Simulation summary

S_O near the interface of monolayer MoS2 capped with amorphous Al2O3, interface 1, depth 3.6 Å into a-Al2O3, 3 aluminum neighbors by r2SCAN+rVV10 (remark: one site in one model; a metastable level in HSE06; includes a wider rearrangement of the stack; not converged with the cell's size; the same calculation in HSE06 missed its lab check) → transition level above valence band of monolayer MoS2 (+2/+1) 0.65 eV
amorphous InGaO_x (In/Ga = 1/1), Ga atom (neighbours O at 1.87, 1.88, 1.88, 1.93 and 2.11 Å; nearest metal Ga at 3.12 Å; 5.09 Å from the defect) at an O vacancy with one H 3.4 Å away (charge 0; as H on metal; the missing O was bonded to 3 In and 1 Ga; the metals nearest to the vacant site are In at 1.6 Å, Ga at 2.2 Å, In at 2.3 Å, In at 3.3 Å and Ga at 3.6 Å) by r²SCAN (remark: a learned potential made the glass; this form is never the stable one in HSE06) → net s spin on the atom (in its PAW sphere) 0.001 electrons, net p spin on the atom (in its PAW sphere) 0.002 electrons, net d spin on the atom (in its PAW sphere) 0.001 electrons